We ran rev-vdW-DF2 on GeSSb<sub>2</sub>Te<sub>3</sub> (#160) and found that its lattice constant a is 4.184 Å, its lattice constant c is 40.40 Å, its density is 5.947 g/cm³, its mean distance to the nearest neighbour is 2.917 Å and its mean spacing of the layers is 13.46 Å.
When the CdTe<sub>2</sub>Zn (100) surface (#31) (4.5 Å thick) is calculated with DFT-r2SCAN, the calculated smallest direct gap is 2.840 eV.
When the point defect Pd<sub>Ag</sub> in Ag<sub>2</sub>BiCa<sub>4</sub>Pb (#166) (1 out of 8) is calculated with DFT-PBE, the substitution energy is -0.23 eV.
When Ba<sub>2</sub>O<sub>6</sub>RuTi (#123) is calculated with DFT (LDA), the volume is 12.1 Å³ per atom.
When Ge substituting for P (site 2 of 3) in Nb4AsP3 (Cc) (1 in 12) is calculated with DFT-r2SCAN (remark: doubtful: it includes the strain energy of another functional's geometry), the substitution energy is 1.80 eV.
When the Al<sub>2</sub>AsP (11-20) surface (#156) (5.9 Å thick) is calculated with DFT-PBEsol, the ionization energy is 5.58 eV.
When Cu substituting for Pd in PdSe2 (Pa-3) (12.5% Cu) is calculated with DFT-PBE, the density of states within about 0.4 eV of the Fermi level is 0.552 states/eV per atom.
When the Al<sub>5</sub>Co (001) surface (#10) (6.5 Å thick) is calculated with DFT-PBEsol, the density of states within about 0.2 eV of the Fermi level is 0.590 states/eV per atom.
When the point defect W<sub>Ta</sub> in NbO<sub>5</sub>Ta (#6) ((001) biaxial strain ε<sub>∥</sub> = +2.4% (ordered-cell indexing), 1 of 4 sublattice sites) is calculated with DFT (LDA) (remark: doubtful: it includes the strain energy of another functional's geometry), the substitution energy is 2.88 eV.
We ran DFT-PBE on ScGe2SbSe5 (P3m1) (remark: doubtful: it includes the strain energy of another functional's geometry) and found that its formation energy is -0.63 eV per atom.
When a two-dimensional crystal of Bi<sub>3</sub>SbTe<sub>6</sub> (#6) (1L) is calculated with DFT (LDA), the electron effective mass is 0.09 electron masses.
We ran PBE+D3(BJ) on a two-dimensional crystal of Bi<sub>2</sub>Te<sub>3</sub> (#166) (1L) and found that its electron affinity is 4.32 eV. When Bi2Te3 (R-3m) is measured, the electron affinity is 5.2 eV.
We ran PET-OMAD-S (machine-learned potential) on Au<sub>2</sub>BiIn (#187) and found that its shear modulus (Hill average) is 17.50 GPa, its Young's modulus (Hill average) is 49.06 GPa, its elastic constant C11 is 97.00 GPa, its elastic constant C12 is 73.65 GPa, its elastic constant C13 is 69.95 GPa and its elastic constant C33 is 139.0 GPa.
We ran DFT-HSE06 on the ClCs<sub>2</sub>PTi (11-20) surface (#187) (6.4 Å thick) (remark: doubtful: this k-mesh is coarse for a metal) and found that its ionization energy is 3.39 eV.
When the Ag<sub>2</sub>Li (0001) surface (#164) (20.4 Å thick) is calculated with PBE+D3, the surface energy is 1.05 J/m².
When N<sub>3</sub>Ti<sub>2</sub>V (#139) is calculated with DFT-PBEsol, the volume is 9.0 Å³ per atom.